Simulation summary

## plutonium (Pu) (No. 139)
GGA-PBEsol results
bulk modulus: 55 GPa
experimental value: Pu (P21/m): bulk modulus 54 GPa (298 K, isothermal)

## IrPb2 (Fm-3m)
HSE results
remark: doubtful: it includes the strain energy of another functional's geometry
energy of formation: 0.07 eV per atom